| formula | system | functional | remark | result |
|---|---|---|---|---|
| Ta(CH3)(NH)Cl2* → Ta(NH)Cl2* + CH3* on the N-terminated ε-TaN(10-11) surface | - | harmonic transition-state theory on optB88-vdW//rev-vdW-DF2 | the same calculation in rev-vdW-DF2 missed its lab check on barriers; the barrier may be far too high, as the path may not begin at the reactant's lowest pose; DFT didn't follow the whole path | base-10 logarithm of the forward reaction rate constant in s⁻¹ at 200 °C 5.7; base-10 logarithm of the forward reaction rate constant in s⁻¹ at 300 °C 6.9; base-10 logarithm of the forward reaction rate constant in s⁻¹ at 400 °C 7.8; log10 of the reverse rate constant in s⁻¹ at 300 °C, per site at unit coverages 0.8 |
| reaction Cu(P(CH3)3)(Cp)* → Cu(Cp)* + P(CH3)3* on Al/Cu-terminated θ-CuAl2(101) | - | harmonic transition-state theory on optB88-vdW//rev-vdW-DF2 | the same calculation in rev-vdW-DF2 missed its lab check on barriers; a bond is so stretched that an adsorbate may be little more than its pieces | base-10 logarithm of the forward reaction rate constant in s⁻¹ at 200 °C 7.0; base-10 logarithm of the forward reaction rate constant in s⁻¹ at 300 °C 8.0; base-10 logarithm of the forward reaction rate constant in s⁻¹ at 400 °C 8.8 |
| surface reaction C2(ad) → 2 C(ad) on the NiAl(100) slab terminated by Al atoms | - | harmonic transition-state theory on r²SCAN+rVV10//rev-vdW-DF2 | the same calculation in rev-vdW-DF2 missed its lab check on barriers; the saddle has no imaginary mode on a rigid slab | base-10 logarithm of the forward reaction rate constant in s⁻¹ at 200 °C -8.2; base-10 logarithm of the forward reaction rate constant in s⁻¹ at 300 °C -4.4; base-10 logarithm of the forward reaction rate constant in s⁻¹ at 400 °C -1.8; log10 of the reverse rate constant in s⁻¹ at 300 °C, per site at unit coverages -16.7 |
| surface reaction HCOOH_ads → HCOO_ads + H_ads on Rh(111) with 9.9 × 10¹⁴ cm⁻² of preadsorbed F | 1.01 nm² cell | harmonic transition-state theory on rev-vdW-DF2 | this method missed its lab check on clean surfaces' barriers; the barrier may be too high, as the path starts above the reactants' lowest state | base-10 logarithm of the forward reaction rate constant in s⁻¹ at 200 °C -2.0; base-10 logarithm of the forward reaction rate constant in s⁻¹ at 300 °C 0.5; base-10 logarithm of the forward reaction rate constant in s⁻¹ at 400 °C 2.4; log10 of the reverse rate constant in s⁻¹ at 300 °C, per site at unit coverages 4.4 |
| the reaction Pt(C2H5)F5* → PtF5* + C2H5* on Pt(111) | - | harmonic transition-state theory on RPBE//rev-vdW-DF2 | only an estimate, as no saddle converged | base-10 logarithm of the forward reaction rate constant in s⁻¹ at 200 °C -8.2; base-10 logarithm of the forward reaction rate constant in s⁻¹ at 300 °C -4.6; base-10 logarithm of the forward reaction rate constant in s⁻¹ at 400 °C -2.1; log10 of the reverse rate constant in s⁻¹ at 300 °C, per site at unit coverages -1.1 |
| Ti(CH3)Cl3* dissociation to Ti(CH3)Cl2* + Cl* over I-precovered (5.9 nm⁻²), Si-terminated C54-TiSi2(111) | 1.36 nm² cell | harmonic transition-state theory on optB88-vdW//rev-vdW-DF2 | the same calculation in rev-vdW-DF2 missed its lab check on clean surfaces' barriers; an adsorbed state may be short-lived; the layer has a lower arrangement that the search missed; may be too fast, as any rise to the separated fragments isn't counted | base-10 logarithm of the forward reaction rate constant in s⁻¹ at 200 °C 7.5; base-10 logarithm of the forward reaction rate constant in s⁻¹ at 300 °C 8.2; base-10 logarithm of the forward reaction rate constant in s⁻¹ at 400 °C 8.7 |
| decomposition of CH3OH* to CH3O* + H* over Ir(111) in the presence of coadsorbed cyclopentadienyl (Cp) at 1.9 nm⁻² | 1.61 nm² cell | harmonic transition-state theory on RPBE//rev-vdW-DF2 | the layer has a lower arrangement that the search missed | base-10 logarithm of the forward reaction rate constant in s⁻¹ at 200 °C 3.0; base-10 logarithm of the forward reaction rate constant in s⁻¹ at 300 °C 4.5; base-10 logarithm of the forward reaction rate constant in s⁻¹ at 400 °C 5.5; log10 of the reverse rate constant in s⁻¹ at 300 °C, per site at unit coverages 8.6 |
| the reaction SiHBr3* → SiBr3* + H* on Si-terminated HfSi(210) (axes b < c < a) | - | harmonic transition-state theory on RPBE//rev-vdW-DF2 | it probably has a faster way to split | base-10 logarithm of the forward reaction rate constant in s⁻¹ at 200 °C 12.4; base-10 logarithm of the forward reaction rate constant in s⁻¹ at 300 °C 12.4; base-10 logarithm of the forward reaction rate constant in s⁻¹ at 400 °C 12.4; log10 of the reverse rate constant in s⁻¹ at 300 °C, per site at unit coverages 8.6; common logarithm of the reaction probability per molecule striking the surface from the gas at 300 °C 0.0 |
| reaction H2* + Cl* → HCl* + H* on Si-terminated tetragonal WSi2(112) precovered with 8.0 Cl per nm² | 1.24 nm² cell | harmonic transition-state theory on optB88-vdW//rev-vdW-DF2 | the same calculation in rev-vdW-DF2 missed its lab check on clean surfaces' barriers; the surface itself rearranges; the layer rearranges into a lower form than its reference; the layer has a lower arrangement that the search missed; the barrier may be too high, as the path starts above the reactants' lowest state; may include a further rebuilding of the surface; DFT didn't follow the whole path | log10(k_f/s⁻¹) at 200 °C, per site at unit coverages -6.7; log10(k_f/s⁻¹) at 300 °C, per site at unit coverages -4.0; log10(k_f/s⁻¹) at 400 °C, per site at unit coverages -2.1 |
| surface reaction H2O2_ads → OOH_ads + H_ads on Mo(110) with 10.7 × 10¹⁴ cm⁻² of preadsorbed O | 1.12 nm² cell | harmonic transition-state theory on RPBE//rev-vdW-DF2 | an adsorbed state may be short-lived; the layer has a lower arrangement that the search missed; only an estimate, as no saddle converged | base-10 logarithm of the forward reaction rate constant in s⁻¹ at 200 °C 3.0; base-10 logarithm of the forward reaction rate constant in s⁻¹ at 300 °C 4.6; base-10 logarithm of the forward reaction rate constant in s⁻¹ at 400 °C 5.8 |
| dissociation of adsorbed SiBr2CH3 into SiBrCH3* and Br* on Si-terminated Mo5Si3(110) | - | harmonic transition-state theory on RPBE//rev-vdW-DF2 | the saddle is mainly another motion than the bond's breaking | base-10 logarithm of the forward reaction rate constant in s⁻¹ at 200 °C 11.6; base-10 logarithm of the forward reaction rate constant in s⁻¹ at 300 °C 11.8; base-10 logarithm of the forward reaction rate constant in s⁻¹ at 400 °C 11.9; log10 of the reverse rate constant in s⁻¹ at 300 °C, per site at unit coverages 3.2 |
| Ru(tmm)(CO)3* → Ru(CO)3* + tmm* on Ru(10-15) at a precoverage of 11.8 H per nm² | 1.69 nm² cell, tmm: trimethylenemethane | harmonic transition-state theory on RPBE//rev-vdW-DF2 | a ligand is bound by another atom than usual; may be too fast, as any rise to the separated fragments isn't counted | base-10 logarithm of the forward reaction rate constant in s⁻¹ at 200 °C 4.8; base-10 logarithm of the forward reaction rate constant in s⁻¹ at 300 °C 6.3; base-10 logarithm of the forward reaction rate constant in s⁻¹ at 400 °C 7.4 |
| reaction Ni(EtCp)2* → Ni(EtCp)* + (EtCp)* on Ni/Si-terminated NiSi(111) precovered with 2.6 H per nm² | 1.54 nm² cell | harmonic transition-state theory on optB88-vdW//rev-vdW-DF2 | the same calculation in rev-vdW-DF2 missed its lab check on clean surfaces' barriers; DFT didn't follow the whole path; may be too fast, as any rise to the separated fragments isn't counted | base-10 logarithm of the forward reaction rate constant in s⁻¹ at 200 °C -0.7; base-10 logarithm of the forward reaction rate constant in s⁻¹ at 300 °C 1.7; base-10 logarithm of the forward reaction rate constant in s⁻¹ at 400 °C 3.4 |
| reaction Al(CH3)(Cp)* → Al(CH3)* + (Cp)* on Al/Ir-terminated IrAl(110) | - | harmonic transition-state theory on rev-vdW-DF2 | this method missed its lab check on barriers; an adsorbate's ring lies on the surface, and has nearly left its metal | base-10 logarithm of the forward reaction rate constant in s⁻¹ at 200 °C 8.9; base-10 logarithm of the forward reaction rate constant in s⁻¹ at 300 °C 9.7; base-10 logarithm of the forward reaction rate constant in s⁻¹ at 400 °C 10.3 |
| reaction NiCp(NO)* → Ni(cyclo[CCHCHCHCH])(NO)* + H* on Si-terminated NiSi2(111) precovered with 7.8 H per nm² | 1.15 nm² cell | harmonic transition-state theory on r²SCAN+rVV10//rev-vdW-DF2 | the same calculation in rev-vdW-DF2 missed its lab check on clean surfaces' barriers; the layer rearranges into a higher form than its reference, and a lower one may exist; the surface itself rearranges; may be too fast, as any rise to the separated fragments isn't counted | base-10 logarithm of the forward reaction rate constant in s⁻¹ at 200 °C -3.4; base-10 logarithm of the forward reaction rate constant in s⁻¹ at 300 °C -0.6; base-10 logarithm of the forward reaction rate constant in s⁻¹ at 400 °C 1.4 |
| reaction Al(EtCp)Cl2* → AlCl2* + (EtCp)* on Al-terminated Ni2Al3(10-11) | - | harmonic transition-state theory on rev-vdW-DF2 | this method missed its lab check on barriers | base-10 logarithm of the forward reaction rate constant in s⁻¹ at 200 °C 7.4; base-10 logarithm of the forward reaction rate constant in s⁻¹ at 300 °C 8.1; base-10 logarithm of the forward reaction rate constant in s⁻¹ at 400 °C 8.7; log10 of the reverse rate constant in s⁻¹ at 300 °C, per site at unit coverages 5.9; common logarithm of the reaction probability per molecule striking the surface from the gas at 300 °C 0.0 |
| Si2H6* + F* → SiH3SiH2* + HF* over the Mo/Si-terminated (110) face of tetragonal MoSi2 | - | harmonic transition-state theory on rev-vdW-DF2 | this method missed its lab check on barriers; an adsorbate has partly split | log10(k_f/s⁻¹) at 200 °C, per site at unit coverages 3.0; log10(k_f/s⁻¹) at 300 °C, per site at unit coverages 4.7; log10(k_f/s⁻¹) at 400 °C, per site at unit coverages 5.9; log10 of the reverse rate constant in s⁻¹ at 300 °C, per site at unit coverages 9.9 |
| reaction Ni(CH3N(CH3)CH2C(CH3)O)(dmap)* → Ni(dmap)* + CH3N(CH3)CH2C(CH3)O* on Ni-terminated δ-Ni2Si(100) (axes b < a < c) | dmap: 1-dimethylamino-2-propoxide | harmonic transition-state theory on rev-vdW-DF2 | this method missed its lab check on barriers | base-10 logarithm of the forward reaction rate constant in s⁻¹ at 200 °C 9.3; base-10 logarithm of the forward reaction rate constant in s⁻¹ at 300 °C 10.1; base-10 logarithm of the forward reaction rate constant in s⁻¹ at 400 °C 10.6; log10 of the reverse rate constant in s⁻¹ at 300 °C, per site at unit coverages 4.4 |
| the reaction Pt(CH3)3(Cp)* → Pt(CH2)(CH3)2(Cp)* + H* on Si-terminated PtSi(011) (axes b < a < c) precovered with 3.8 N(CH3)2 per nm² | 1.58 nm² cell | harmonic transition-state theory on optB88-vdW//rev-vdW-DF2 | the same calculation in rev-vdW-DF2 missed its lab check on clean surfaces' barriers; may be too fast, as any rise to the separated fragments isn't counted | base-10 logarithm of the forward reaction rate constant in s⁻¹ at 200 °C -3.6; base-10 logarithm of the forward reaction rate constant in s⁻¹ at 300 °C -0.8; base-10 logarithm of the forward reaction rate constant in s⁻¹ at 400 °C 1.1; log10(reaction probability per collision from the gas) at 300 °C, site blocking by the layer ignored -13.1 |
| ring opening of adsorbed cyclo[CCHCHCHCHCH] to CHCHCHCHCCH* on W(110) | - | harmonic transition-state theory on r²SCAN+rVV10//rev-vdW-DF2 | the same calculation in rev-vdW-DF2 missed its lab check on barriers | base-10 logarithm of the forward reaction rate constant in s⁻¹ at 200 °C 7.0; base-10 logarithm of the forward reaction rate constant in s⁻¹ at 300 °C 8.0; base-10 logarithm of the forward reaction rate constant in s⁻¹ at 400 °C 8.8; log10(k_−1/s⁻¹), reverse step, T = 300 °C -6.9 |
| the reaction Ru(Me-amd)2(CO)2* → Ru(Me-amd)(CO)2* + Me-amd* on Al-terminated RuAl(100) precovered with 2.5 CH3 per nm² | 1.61 nm² cell, Me-amd: N,N'-dimethylacetamidinate | harmonic transition-state theory on r²SCAN+rVV10//rev-vdW-DF2 | the same calculation in rev-vdW-DF2 missed its lab check on clean surfaces' barriers; the barrier may be far too high, as the path may not begin at the reactant's lowest pose; DFT didn't follow the whole path; may be too fast, as any rise to the separated fragments isn't counted | base-10 logarithm of the forward reaction rate constant in s⁻¹ at 200 °C 4.9; base-10 logarithm of the forward reaction rate constant in s⁻¹ at 300 °C 6.6; base-10 logarithm of the forward reaction rate constant in s⁻¹ at 400 °C 7.7 |
| reaction SiH2Cl2* → SiH2Cl* + Cl* on Si-terminated IrSi(011) (axes b < a < c) precovered with 2.5 CH2CHCH2 per nm² | 1.57 nm² cell | harmonic transition-state theory on r²SCAN+rVV10//rev-vdW-DF2 | the same calculation in rev-vdW-DF2 missed its lab check on clean surfaces' barriers; DFT didn't follow the whole path | base-10 logarithm of the forward reaction rate constant in s⁻¹ at 200 °C 7.4; base-10 logarithm of the forward reaction rate constant in s⁻¹ at 300 °C 8.0; base-10 logarithm of the forward reaction rate constant in s⁻¹ at 400 °C 8.5; log10 of the reverse rate constant in s⁻¹ at 300 °C, per site at unit coverages -5.4; log10(reaction probability per collision from the gas) at 300 °C, site blocking by the layer ignored -4.6 |
| H–P bond cleavage in adsorbed PH, leaving H* and P*, on CoSi2(110) with mixed Co/Si termination | - | harmonic transition-state theory on optB88-vdW//rev-vdW-DF2 | the same calculation in rev-vdW-DF2 missed its lab check on barriers | base-10 logarithm of the forward reaction rate constant in s⁻¹ at 200 °C 11.3; base-10 logarithm of the forward reaction rate constant in s⁻¹ at 300 °C 11.7; base-10 logarithm of the forward reaction rate constant in s⁻¹ at 400 °C 12.0; log10 of the reverse rate constant in s⁻¹ at 300 °C, per site at unit coverages 8.6 |
| reaction Hf(N(CH3)2)3(Cp)* + H* → Hf(N(CH3)2)3* + CpH* on Hf/N-terminated HfN(100) | - | harmonic transition-state theory on rev-vdW-DF2 | this method missed its lab check on barriers; the path may rise further; only an estimate, as no saddle converged | log10(k_f/s⁻¹) at 200 °C, per site at unit coverages -16.4; log10(k_f/s⁻¹) at 300 °C, per site at unit coverages -11.6; log10(k_f/s⁻¹) at 400 °C, per site at unit coverages -8.1; log10 of the reverse rate constant in s⁻¹ at 300 °C, per site at unit coverages -15.5 |